First-principles data

Compound & Space group & Case & Theory & Remark & Result \\
\hline
Mo2PAs3 & Cm & Si substituting for As (site 1 of 3), 5.56% Si & DFT-PBE & - & electronic DOS in a window of about ±0.4 eV centered on the Fermi energy 0.337 states/eV per atom \\
GeSi2N4 & P21/m & neutral Si-on-Ge antisite, 28-atom cell, from the pure elements & DFT-PBE & doubtful: it includes the strain energy of another functional's geometry & energy of formation -2.6 eV \\
HfTiO4 & I-4m2 & (100) face, 3.9 Å film & DFT-HSE06 & - & E_vac − E_VBM 8.3 eV \\
Ag2InGaO4 & P2/m & - & PBE0@PBE & - & theoretical widest band gap in the vicinity of the Fermi level 2.295 eV; theoretical gap between the highest occupied and lowest unoccupied levels 2.295 eV \\